compound	space group	case	functional	remark	result
rock-salt BaO	-	+2.4% uniaxial strain along [001]	SevenNet-0 (machine-learned potential)	-	strain energy per atom 2.941 meV atom⁻¹; tension-positive uniaxial stress 1.720 GPa
YSc2AlN4	Cmmm	+3.6% biaxial strain in the (010) plane	r²SCAN	-	strain energy per atom 26.70 meV atom⁻¹; avg. in-plane stress (+ = tension) 9.578 GPa
LaFClI	R3m	-1.5% biaxial strain in the (0001) plane	rVV10	-	strain energy per atom 4.944 meV atom⁻¹; avg. in-plane stress (+ = tension) -1.953 GPa
BSi2P	I-42d	-1.2% uniaxial strain along [100]	PBEsol	-	strain energy per atom 1.313 meV atom⁻¹; tension-positive uniaxial stress -2.166 GPa
HfO2	P42/nmc	+3.6% shear strain between [001] and [110]	MS-B86bl	-	strain energy per atom -0.211 meV atom⁻¹; σ<sub>shear</sub> -0.078 GPa
tetragonal AuPt<sub>5</sub>	P4/mmm	+2.4% biaxial strain in the (001) plane	r2SCAN+SOC	doubtful	strain energy per atom 8.925 meV atom⁻¹
tetragonal ordered AuBr<sub>0.5</sub>I<sub>0.5</sub>	P-42<sub>1</sub>m	+0.5% uniaxial strain along [110]	rVV10	-	strain energy per atom 0.043 meV atom⁻¹; tension-positive uniaxial stress 0.089 GPa
tetragonal Zn<sub>2</sub>HgMgSe<sub>4</sub>	P-4m2	-4.5% biaxial strain in the (001) plane	PBEsol+D3(BJ)	-	strain energy per atom 19.05 meV atom⁻¹; avg. in-plane stress (+ = tension) -2.942 GPa
cubic RhYTe	F-43m	-2.4% biaxial strain in the (111) plane, other dimensions held	r²SCAN	-	strain energy per atom 21.90 meV atom⁻¹; avg. in-plane stress (+ = tension) -6.622 GPa
hexagonal ZrS<sub>2</sub>	P6<sub>3</sub>mc	+2.4% uniaxial strain along [0001]	r2SCAN+D3(BJ)	-	strain energy per atom 1.103 meV atom⁻¹; tension-positive uniaxial stress 0.693 GPa
tetragonal Al<sub>2</sub>GaAs<sub>3</sub>	I-4m2	+1% uniaxial strain along [001]	r²SCAN	-	strain energy per atom 0.588 meV atom⁻¹; tension-positive uniaxial stress 0.855 GPa
orthorhombic Zn<sub>3</sub>Hg<sub>2</sub>S<sub>2</sub>Te<sub>3</sub>	Imm2	+1% uniaxial strain along [100]	r²SCAN	-	strain energy per atom 0.499 meV atom⁻¹; tension-positive uniaxial stress 0.587 GPa
Cs2SrMg2S4	C2/m	+1.6% biaxial strain in the (001) plane	PBEsol	-	strain energy per atom 2.809 meV atom⁻¹; avg. in-plane stress (+ = tension) 0.956 GPa
rhombohedral Hf<sub>2</sub>SrBaO<sub>6</sub>	R3	+1.5% shear strain between [0001] and [11-20]	PET-OMAD-S (machine-learned potential)	-	strain energy per atom 0.534 meV atom⁻¹; σ<sub>shear</sub> 0.734 GPa
trigonal Zn<sub>2</sub>Hg<sub>4</sub>S<sub>3</sub>Se<sub>3</sub>	P3m1	-2.25% biaxial strain in the (0001) plane	PBEsol	-	strain energy per atom 7.125 meV atom⁻¹; avg. in-plane stress (+ = tension) -2.057 GPa
Cu2CdSiS2Te2	C2	-2% uniaxial strain along [001]	PET-OMat-S (machine-learned potential)	-	strain energy per atom 1.307 meV atom⁻¹; tension-positive uniaxial stress -0.858 GPa
rhombohedral InSbTe<sub>3</sub>	R3m	+4.5% shear strain between [1-100] and [0001]	r2SCAN+D3(BJ)	-	strain energy per atom 1.024 meV atom⁻¹; σ<sub>shear</sub> 0.216 GPa
rhombohedral Ga<sub>2</sub>Tl<sub>2</sub>Se<sub>3</sub>Te	R3m	+2.4% biaxial strain in the (0001) plane	optB88-vdW	-	strain energy per atom 6.647 meV atom⁻¹; avg. in-plane stress (+ = tension) 1.452 GPa
GaSb-I	-	+2% biaxial strain in the (001) plane, other dimensions held	r²SCAN	-	strain energy per atom 8.468 meV atom⁻¹; avg. in-plane stress (+ = tension) 2.240 GPa
trigonal SnPb<sub>2</sub>SSe<sub>2</sub>	P-3m1	+2% biaxial strain in the (10-10) plane	optB86b-vdW	-	strain energy per atom 5.605 meV atom⁻¹; avg. in-plane stress (+ = tension) 1.630 GPa
tetragonal FeNb<sub>5</sub>	P4/mmm	+1.6% biaxial strain in the (001) plane, other dimensions held	MACE-MPA-0 (machine-learned potential)	-	strain energy per atom 10.58 meV atom⁻¹; avg. in-plane stress (+ = tension) 5.962 GPa
LaYTl2S4	P2/m	+2.4% biaxial strain in the (001) plane, other dimensions held	LDA	-	strain energy per atom 11.00 meV atom⁻¹; avg. in-plane stress (+ = tension) 2.718 GPa
tetragonal GeSi<sub>4</sub>C<sub>4</sub>Sn	I-4	+1.5% uniaxial strain along [001]	r²SCAN	-	strain energy per atom 2.225 meV atom⁻¹; tension-positive uniaxial stress 3.661 GPa
lonsdaleite Si	-	-2% biaxial strain in the (11-20) plane	PBEsol	-	strain energy per atom 10.46 meV atom⁻¹; avg. in-plane stress (+ = tension) -4.212 GPa